First-principles data

1. amorphous InGaZnO$_4$ with a low mass density of 5.53 g cm⁻³, Zn atom (with a share of the trapped electrons; neighbours O at 1.96, 2.06 and 2.12 Å; nearest metal Ga at 2.55 Å; 1.65 Å from the defect) at an O vacancy (charge 0; the missing O was bonded to 2 In, 1 Ga and 1 Zn; nearest metals Ga at 1.4 Å, Zn at 1.6 Å, In at 2.5 Å, In at 2.9 Å and Ga at 3.1 Å): LAK on r2SCAN geometries (remark: such values missed their lab check; a learned potential made the glass) quadrupole coupling C_Q of ⁶⁷Zn 18.9 MHz, field-gradient asymmetry η 0.73